Calculated properties

At the r2SCAN+rVV10 level, Hg6Se5Te (P3m1) shows a theoretical electronic band gap of 0.00 eV.

At the MS0 level, MgBeGe2P4 (I-4) (+1% biaxial strain in the (110) plane) shows a theoretical electronic band gap of 1.68 eV.